r²SCAN predicts that NiRhIr2 [I-4m2] has a mean net atomic charge of Ni from Bader analysis of 0.33 e, a mean net atomic charge of Rh from Bader analysis of 0.02 e and a mean net atomic charge of Ir from Bader analysis of -0.17 e.

r2SCAN+rVV10 gives Ag2CdBr2Cl2 [Pmn21] a mean net atomic charge of Ag from Bader analysis of 0.52 e, a mean net atomic charge of Cd from Bader analysis of 1.09 e, a mean net atomic charge of Br from Bader analysis of -0.48 e and a mean net atomic charge of Cl from Bader analysis of -0.58 e.

r²SCAN predicts that La₃WO₆Cl₃ [P6₃/m, No. 176] has a mean net atomic charge of La from Bader analysis of 2.21 e, a mean net atomic charge of W from Bader analysis of 3.07 e, a mean net atomic charge of O from Bader analysis of -1.24 e and a mean net atomic charge of Cl from Bader analysis of -0.75 e.

r²SCAN gives caesium pentafluorotellurate(IV) (CsTeF₅) [Pnma, No. 62] a mean net atomic charge of Cs from Bader analysis of 0.95 e, a mean net atomic charge of Te from Bader analysis of 2.76 e and a mean net atomic charge of F from Bader analysis of -0.74 e.

r²SCAN gives Ba2Pt5Cu5 [Pmmm] a mean net atomic charge of Ba from Bader analysis of 1.32 e, a mean net atomic charge of Pt from Bader analysis of -0.67 e and a mean net atomic charge of Cu from Bader analysis of 0.14 e.

r²SCAN gives TaAl [Cmmm, No. 65] a mean net atomic charge of Ta from Bader analysis of -0.30 e and a mean net atomic charge of Al from Bader analysis of 0.30 e.

r²SCAN gives Cu₄Ag [P4/nmm, No. 129] a mean net atomic charge of Cu from Bader analysis of 0.01 e and a mean net atomic charge of Ag from Bader analysis of -0.05 e.

r²SCAN gives Ta2PtGa3 [P63/mmc] a mean net atomic charge of Ta from Bader analysis of 0.79 e, a mean net atomic charge of Pt from Bader analysis of -1.60 e and a mean net atomic charge of Ga from Bader analysis of 0.01 e.

r2SCAN+rVV10 gives K₃CePm₂Se₆ [C2/m, No. 12] a mean net atomic charge of K from Bader analysis of 0.80 e, a mean net atomic charge of Ce from Bader analysis of 1.81 e, a mean net atomic charge of Pm from Bader analysis of 1.89 e and a mean net atomic charge of Se from Bader analysis of -1.33 e.

r²SCAN predicts that Ni₂CuGa [Pmmn, No. 59] has a mean net atomic charge of Ni from Bader analysis of -0.18 e, a mean net atomic charge of Cu from Bader analysis of 0.00 e and a mean net atomic charge of Ga from Bader analysis of 0.37 e.

r²SCAN gives La₂Ir₃Sn₅ [Cmc2₁, No. 36] a mean net atomic charge of La from Bader analysis of 1.48 e, a mean net atomic charge of Ir from Bader analysis of -1.48 e and a mean net atomic charge of Sn from Bader analysis of 0.30 e.

r²SCAN predicts that Ba₂La₃Ti₃NbO₁₅ [P3c1, No. 158] has a mean net atomic charge of Ba from Bader analysis of 1.61 e, a mean net atomic charge of La from Bader analysis of 2.18 e, a mean net atomic charge of Ti from Bader analysis of 2.30 e, a mean net atomic charge of Nb from Bader analysis of 2.78 e and a mean net atomic charge of O from Bader analysis of -1.29 e.

r2SCAN+U gives V₂O₃F [Imma, No. 74] a mean net atomic charge of V from Bader analysis of 2.12 e, a mean net atomic charge of O from Bader analysis of -1.16 e and a mean net atomic charge of F from Bader analysis of -0.77 e.

r²SCAN predicts that Ba₆AuGa₂N [P2₁/c, No. 14] has a mean net atomic charge of Ba from Bader analysis of 1.12 e, a mean net atomic charge of Au from Bader analysis of -1.20 e, a mean net atomic charge of Ga from Bader analysis of -1.82 e and a mean net atomic charge of N from Bader analysis of -1.86 e.

r2SCAN+rVV10 gives Na₃Ce₂MnSe₆ [C2/m, No. 12] a mean net atomic charge of Na from Bader analysis of 0.86 e, a mean net atomic charge of Ce from Bader analysis of 1.85 e, a mean net atomic charge of Mn from Bader analysis of 1.21 e and a mean net atomic charge of Se from Bader analysis of -1.25 e.

r²SCAN predicts that V6Mo [R-3] has a mean net atomic charge of V from Bader analysis of 0.14 e and a mean net atomic charge of Mo from Bader analysis of -0.85 e.

r²SCAN predicts that Co₄Rh [I4/m, No. 87] has a mean net atomic charge of Co from Bader analysis of 0.14 e and a mean net atomic charge of Rh from Bader analysis of -0.56 e.

r²SCAN gives ZrZnPN [R-3m] a mean net atomic charge of Zr from Bader analysis of 2.28 e, a mean net atomic charge of Zn from Bader analysis of 0.64 e, a mean net atomic charge of P from Bader analysis of -1.23 e and a mean net atomic charge of N from Bader analysis of -1.69 e.

r²SCAN predicts that Ti2Ta3Ge3 [P63/mcm] has a mean net atomic charge of Ti from Bader analysis of 1.13 e, a mean net atomic charge of Ta from Bader analysis of 0.69 e and a mean net atomic charge of Ge from Bader analysis of -1.45 e.

r²SCAN predicts that double perovskite Rb₂NaInF₆ has a mean net atomic charge of Rb from Bader analysis of 0.91 e, a mean net atomic charge of Na from Bader analysis of 0.90 e, a mean net atomic charge of In from Bader analysis of 2.16 e and a mean net atomic charge of F from Bader analysis of -0.81 e.

r2SCAN+rVV10 gives C14H16N2S [P-1] a mean net atomic charge of C from Bader analysis of 0.08 e, a mean net atomic charge of H from Bader analysis of 0.09 e, a mean net atomic charge of N from Bader analysis of -1.32 e and a mean net atomic charge of S from Bader analysis of 0.17 e.

r²SCAN predicts that Cu₂HfSeS₂ [C2/m, No. 12] has a mean net atomic charge of Cu from Bader analysis of 0.42 e, a mean net atomic charge of Hf from Bader analysis of 2.09 e, a mean net atomic charge of Se from Bader analysis of -0.90 e and a mean net atomic charge of S from Bader analysis of -1.02 e.

r²SCAN gives Rb₂MnFeH₆ [P3̄m1, No. 164] a mean net atomic charge of Rb from Bader analysis of 0.80 e, a mean net atomic charge of Mn from Bader analysis of 1.03 e, a mean net atomic charge of Fe from Bader analysis of 0.46 e and a mean net atomic charge of H from Bader analysis of -0.52 e.

r²SCAN predicts that TaPdZn2 [P4/mmm] has a mean net atomic charge of Ta from Bader analysis of 0.55 e, a mean net atomic charge of Pd from Bader analysis of -0.51 e and a mean net atomic charge of Zn from Bader analysis of -0.02 e.

r²SCAN predicts that Mg₃UN₄ [I4/mmm, No. 139] has a mean net atomic charge of Mg from Bader analysis of 1.71 e, a mean net atomic charge of U from Bader analysis of 2.46 e and a mean net atomic charge of N from Bader analysis of -1.90 e.

r²SCAN gives Au₈Ga₂Sn [C2/m, No. 12] a mean net atomic charge of Au from Bader analysis of -0.31 e, a mean net atomic charge of Ga from Bader analysis of 0.79 e and a mean net atomic charge of Sn from Bader analysis of 0.87 e.

r²SCAN predicts that CrNiRh₆ [P4/mmm, No. 123] has a mean net atomic charge of Cr from Bader analysis of 1.04 e, a mean net atomic charge of Ni from Bader analysis of 0.26 e and a mean net atomic charge of Rh from Bader analysis of -0.22 e.

r²SCAN gives CsTmMo2O8 [P-3m1] a mean net atomic charge of Cs from Bader analysis of 0.91 e, a mean net atomic charge of Tm from Bader analysis of 2.31 e, a mean net atomic charge of Mo from Bader analysis of 2.73 e and a mean net atomic charge of O from Bader analysis of -1.09 e.

r²SCAN gives Ta₇W [R3̄m, No. 166] a mean net atomic charge of Ta from Bader analysis of 0.11 e and a mean net atomic charge of W from Bader analysis of -0.80 e.

r2SCAN+U predicts that CsRbFeF6 [I-4m2] has a mean net atomic charge of Cs from Bader analysis of 0.94 e, a mean net atomic charge of Rb from Bader analysis of 0.93 e, a mean net atomic charge of Fe from Bader analysis of 2.22 e and a mean net atomic charge of F from Bader analysis of -0.68 e.

r²SCAN gives BaSrAuIn [Amm2] a mean net atomic charge of Ba from Bader analysis of 1.16 e, a mean net atomic charge of Sr from Bader analysis of 1.30 e, a mean net atomic charge of Au from Bader analysis of -1.48 e and a mean net atomic charge of In from Bader analysis of -0.98 e.

r²SCAN predicts that LaCu5Ag [Pnma] has a mean net atomic charge of La from Bader analysis of 1.49 e, a mean net atomic charge of Cu from Bader analysis of -0.22 e and a mean net atomic charge of Ag from Bader analysis of -0.37 e.